Cl solute atom at the Σ9 (114) symmetric tilt grain boundary about the [1-10] axis in body-centred cubic Mo, solute coverage of one atom per 0.84 nm²
functional: RPBE
remark: only its sign in r2SCAN was checked against measurements
Rice-Wang change in the work of separation per solute atom (negative if embrittling) (solute at its most stable site on either fracture surface): -4.05 eV